Computed values

r²SCAN predicts that KNa₂MgH₅ (Immm) has a static dielectric constant of 8.8. r²SCAN gives YAgS2 (P2/m) a mean electronic relative permittivity of 6.182 and a long-wavelength refractive index (mean over directions) of 2.486.